First-principles data

DFT (r2SCAN) predicts that LaY2C6 [C2/m] has an enthalpy of formation of -0.34 eV/atom. DFT (r2SCAN) predicts that Hf₃B₄N [R3̄m] has a volume of 10.3 Å3/atom. DFT (r2SCAN) gives ScZr₂Nb₁₂ [I4/mmm] (remark: the magnetic order is undecided) a maximum local magnetic moment of 0.51 μB, a saturation magnetisation μ_0M_s of 0.06 T, a Fermi-level spin polarization magnitude of 5 % and an energy of the lowest non-ferromagnetic order relative to the ferromagnetic state of 0.0 meV per magnetic atom. DFT (r2SCAN) predicts that TlAgO₂ [I4/mmm] has a net magnetic moment μ of 0.00 μ_B/atom. DFT (r2SCAN) gives La₂Co₃Al₉ [Cmcm] (remark: the magnetic order is undecided) a net magnetic moment μ of 0.05 μ_B/atom. r2SCAN+U predicts that double perovskite NiMnIn₂O₆ has a net magnetic moment μ of 0.50 μ_B/atom. DFT (r2SCAN) predicts that Sr2Bi2ZnTi3O12 [Pc] has a volume of 12.8 Å3/atom. DFT (r2SCAN) gives a (1 1 1)-oriented spinel MgRh₂O₄ surface a surface formation energy of 1.97 J m-2. DFT (r2SCAN) predicts that Sr₂AlIrAsO₃ [P4/nmm] has a net magnetic moment μ of 0.00 μ_B/atom. r2SCAN+U predicts that NiO(OH) [Cm] has an enthalpy of formation of -1.00 eV/atom. When NiO(OH) (phase not stated) is measured, the formation enthalpy is -391.2 kJ/mol (298 K). G₀W₀@r2SCAN gives periclase (MgO) (start: r²SCAN) a lowest direct QP gap from one-shot GW starting from r2SCAN of 8.11 eV and a difference between the direct and fundamental band gaps (G0W0 from r2SCAN) of 0.00 eV. As measured, it has a band gap of 7.8 eV (magnesia). DFT (r2SCAN) predicts that MgAl₂GeN₄ [I4̄2m] (temperature: 500) has a lattice thermal conductivity along the most conductive direction at 500 K (BTE, r2SCAN) of 49.40 W/mK, a κL (avg., isotopically pure, 500 K, r2SCAN-BTE) of 52.11 W/mK, a Γ_4ph/Γ_total of heat-carrying phonons at 500 K (r2SCAN, BTE) of 3.2 %, a phonon mean free path at 50% cumulative lattice thermal conductivity at 500 K (BTE, r2SCAN) of 85.8 nm, a lattice thermal conductivity along the a axis at 500 K from the Boltzmann transport equation with r2SCAN of 49.40 W/mK and a κph(500 K) parallel to b from the Peierls–Boltzmann equation at the r²SCAN level of 49.40 W/mK. DFT (r2SCAN) gives KBa₂PbTi₂Nb₂O₁₂ [P4̄m2] a calculated bandgap of 0.00 eV. hybrid DFT (HSE06) gives Cd₂AsI [I4̄2d] a calculated minimum direct energy gap of 1.52 eV. hybrid DFT (HSE06) predicts that ScHO [F4̄3m] (temperature: 300) has a lattice thermal conductivity along the most conductive direction at 300 K from the Boltzmann transport equation with HSE06 of 23.70 W/mK, a mean lattice contribution to the thermal conductivity at 300 K with all elements monoisotopic (Boltzmann equation, HSE06) of 23.71 W/mK, a HSE06-BTE ratio of four-phonon to total scattering for heat-conducting modes at T = 300 K of 5.5 %, a cutoff MFP giving half of the total lattice thermal conductivity at 300 K by the BTE with the HSE06 hybrid functional of 35.5 nm, a lattice thermal conductivity κa at 300 K (Boltzmann transport, HSE06 hybrid functional) of 23.70 W/mK and a phononic thermal conductivity κph parallel to the crystallographic b axis at 300 K from the BTE at the HSE06 level of 23.70 W/mK. Boltzmann equation in r2SCAN, with As's mass set to 31 gives RbB₂AsO₆ [Pna2₁] (temperature: 300, mass of: As, mass: 31.0) a coherence fraction κC/(κP + κC) at 300 K from r2SCAN BTE calculations with one element's mass modified of 27.95 %, a r2SCAN BTE 4ph share of heat-carrying phonon scattering at T = 300 K with mass substitution on one element of 20.1 %, a phonon MFP at 50% κL accumulation at 300 K from the r2SCAN BTE with the atomic mass of one element modified of 2.1 nm, an a-axis lattice thermal conductivity κ_lat at 300 K with mass substitution on one element (r2SCAN, phonon BTE) of 1.37 W/mK, a κL along b at 300 K (r2SCAN, phonon BTE, modified mass for one element) of 0.31 W/mK and a c-axis lattice thermal conductivity at 300 K from the Boltzmann transport equation in r2SCAN with the atomic mass of one element altered of 2.29 W/mK. r2SCAN+rVV10 gives SnTe [P6₃/mmc] a crystallographic density Dx of 6.37 g/cc, an E_coh of 3.23 eV/atom and a DOS at EF of 0.019 per eV per atom. As measured, SnTe (Fm-3m) has a density of 6.445 g/cm³ (single crystal, 300 K) and a cohesive energy of 568 kJ/mol (heats of formation). DFT (r2SCAN) predicts that NaSrCaGeN₃ [C2/m] has a shear modulus of elasticity of 50 GPa and an E-modulus of 126 GPa. DFT (r2SCAN) gives MgScZr₂N₄ [I4̄m2] an enthalpy of formation of -1.86 eV/atom. DFT (r2SCAN) gives Rb₄SnO₄ [P4̄3n] a net magnetic moment μ of 0.00 μ_B/atom. DFT (r2SCAN) gives a (1 0 3)-oriented Be₃Ge₂O₇ surface [P2₁] a surface formation energy of 0.70 J m-2. r2SCAN+U+rVV10 predicts that KNaTiCl₆ [P2₁] has a crystallographic density Dx of 2.41 g/cc and an energy relative to competing phases of 11 meV/atom. DD-r2SCANH with spin-orbit coupling gives InAsS₃ [Cmc2₁] a DD-r2SCANH minimum direct gap minus fundamental gap of 0.53 eV. r2SCAN's bands fitted to HSE06's (with spin-orbit coupling) gives Ga₅Sb₄P [I4̄] (temperature: 900, bands: hse06, carriers: holes, doping: 19) a bandgap of the input band structure (HSE06 with SOC) of 0.88 eV.